Within rev-vdW-DF2, MoF$_{4}$(a) → MoF$_{3}$(a) + F(a) on the Mo(321) facet (remark: this method puts whole depositions too far uphill) is found to have a reaction energy (each species adsorbed separately) of -0.69 eV.
Within r2SCAN+rVV10, toluene adsorbed on hydroxylated α-Al2O3(0001), with 15.3 bridging OH per nm² (coverage 0.73 per nm², intact) is found to have a deformation energy of the surface of 0.03 eV, a deformation energy of the adsorbate of 0.00 eV, an interaction energy of the deformed adsorbate and surface of -0.67 eV and a nonlocal dispersion term of the adsorption energy of -0.39 eV.
Within HSE06 ΔSCF on r2SCAN+rVV10 geometries, a B atom (in BClHO; bonded to O and Cl, and to O of the surface) of the adsorbed product of the step O-BCl2* + H2O → O-BCl(OH)* + HCl (earlier: BCl3 binds at O-H and loses Cl as HCl) on α-cristobalite SiO2(101) with 4.9 single silanols per nm² (coverage 0.61 per nm²) (remark: not checked against measurements; the product may have lower forms) is found to have a core-level B 1s binding-energy shift (relative to B bonded to 3 Cl in gaseous BCl3) of -0.98 eV.
Within B3LYP-D4/C-PCM, the aqueous GeF$_{3}$-SiH$_{3}$ + HF$_{2}$⁻ reaction (Ge–Si cleavage, SiGe cluster model) (3 further explicit waters, etchant at 1 mol/L, associative path) (remark: this method missed its lab check; ωB97M-V's barriers for Ge and SiGe are far above those from measured etch rates) is found to have a Gibbs energy rise at 25 °C (between the two points that set ωB97M-V's barrier) of 161.4 kJ/mol.